Computed values

InPt9Ni2 (P4/mmm, #123) by r2SCAN => In quadrupolar coupling magnitude 24.9 MHz, highest pure quadrupole resonance frequency of indium 4.15 MHz